Compound	Functional	Work of separation [J/m²]	Penetration of E$_{F}$ into the bands of the slab [eV]
CoSi2 on Si, type B, 1/3 B in plane 1, doped to 3 × 10²⁰ cm⁻³	PBEsol	3.05	0.017